formula	system	theory	remark	z(N) − z(top atoms of clean surface) [Å]	N–Mo nearest-neighbour distance [Å]	d(N–N) to the nearest other atom of the adlayer [Å]	q_Bader(N) [e]
the transition state for diffusion of N into the stepped Mo(321) surface	the most weakly bound atom of an adsorbed layer of 5.4 N atoms/nm² (3 per cell), with the others left on the surface, between its most stable site on the surface and that up to 2.15 Å deep	rev-vdW-DF2	a whole plane shifted sideways, so it may depend on the slab's size; the highest saddle may be that of a move along the surface; the saddle leads to a state with another adatom moved	-0.37	1.92	3.32	-1.23